Crystal, Symmetry, Method, Fröhlich polaron binding energy E_p (hole) [meV], Fröhlich polaron binding energy E_p (electron) [meV]
CdMg₃Te₄, P-43m, r²SCAN, 34, 16